Calculated properties

Within r2SCAN, a (101)-oriented monoclinic Cr2Ta2C3 surface in C2/m is found to have a surface energy of 2.0 J/m2.
a (211)-oriented cubic Au16ScY15 surface in Fm-3m was studied in r2SCAN, where its surface energy equals 1.1 J/m2.
The (0001) surface of Mo2Zn9Ga3 in P-3m1 was studied in r2SCAN, where its surface energy equals 1.4 J/m2.
a (100)-oriented cubic NbTi3O surface in Pm-3m was studied in r2SCAN, where its surface energy equals 1.9 J/m2.
a (112)-oriented orthorhombic In5CuRh6 surface in Cmmm was studied in r2SCAN, where its surface energy equals 1.7 J/m2.
Within r2SCAN, a (10-14)-oriented rhombohedral CrB2 surface in R-3m is found to have a surface energy of 2.4 J/m2.
Within r2SCAN, a (111)-oriented antiperovskite InLa3O surface is found to have a surface energy of 1.0 J/m2.
Within r2SCAN, a (201)-oriented tetragonal Nb2ScSi2 surface in P4/mbm is found to have a surface energy of 2.2 J/m2.
a (310)-oriented rutile SnO2 surface in P42/mnm was studied in r²SCAN+U, where its surface energy equals 1.6 J/m2.
Within r2SCAN, the (10-11) surface of LiTaTeO6 in R3 (remark: may be polar) is found to have a surface energy of 1.6 J/m2.
a (001)-oriented tetragonal AlNiTa4 surface in P4/mcc (non-spin-polarized) was studied in r2SCAN, where its surface energy equals 2.9 J/m2.
a (0001)-oriented trigonal OsTh2 surface in P-3m1 was studied in r²SCAN+rVV10, where its surface energy equals 0.7 J/m2.
Within r2SCAN, a (151)-oriented orthorhombic Sn2La surface in Cmmm is found to have a surface energy of 0.6 J/m2.
The (310) surface of K2CuSb in Cmcm was studied in r²SCAN+rVV10, where its surface energy equals 0.3 J/m2.
Within r2SCAN, a (11-20)-oriented rhombohedral ordered SnSe0.75S0.25 surface in R3m (remark: perhaps lowered by a distortion) is found to have a surface energy of 0.1 J/m2.
a (100)-oriented orthorhombic ordered Mg0.25Cd0.75S surface in Pmn21 was studied in r2SCAN, where its surface energy equals 0.5 J/m2.
Within r2SCAN, a (102)-oriented tetragonal CuZr2Mg surface in P4mm is found to have a surface energy of 1.5 J/m2.
The (102) surface of HfTe4 in P21/m was studied in r²SCAN+rVV10 (remark: perhaps lowered by a distortion), where its surface energy equals 0.2 J/m2.
Within r2SCAN, a (0001)-oriented rhombohedral Fe8MnTa3 surface in R3m is found to have a surface energy of 2.6 J/m2.
Within r²SCAN+rVV10, a (110)-oriented monoclinic As4Te4 surface in P21/c is found to have a surface energy of 0.2 J/m2.
The (111) surface of Ga16MoSi15O48 in P312 was studied in r2SCAN, where its surface energy equals 1.1 J/m2.
Within r²SCAN+rVV10, a (110)-oriented tetragonal SnCdTl2S4 surface in I-42m (remark: may be polar) is found to have a surface energy of 0.7 J/m2.
The (010) surface of Ba7TiW8O32 in P1 was studied in r2SCAN, where its surface energy equals 0.4 J/m2.
a (001)-oriented monoclinic Ho2CaTe2Se2 surface in P2/m was studied in r²SCAN+rVV10, where its surface energy equals 0.6 J/m2.
a (331)-oriented B1 CrN surface was studied in r²SCAN+U, where its surface energy equals 3.3 J/m2.
Within r²SCAN+rVV10, a (001)-oriented monoclinic MgCu2SiTe3Se surface in Cm is found to have a surface energy of 0.5 J/m2.
The (041) surface of TmAuAl2 in Cmcm was studied in r2SCAN, where its surface energy equals 1.4 J/m2.
a (102)-oriented monoclinic AuN5O14 surface in P21/c was studied in r²SCAN+rVV10, where its surface energy equals 0.2 J/m2.
The (111) surface of SmPd3S4 in Pm-3n was studied in r2SCAN, where its surface energy equals 0.9 J/m2.
The (101) surface of defect chalcopyrite HgAl2Se4 in I-4 was studied in r²SCAN+rVV10, where its surface energy equals 0.6 J/m2.
The (102) surface of Pr4Cu3Bi8 in P-4m2 was studied in r2SCAN, where its surface energy equals 0.7 J/m2.
Within r²SCAN+rVV10, a (001)-oriented monoclinic CsAsSe3 surface in P21 is found to have a surface energy of 0.2 J/m2.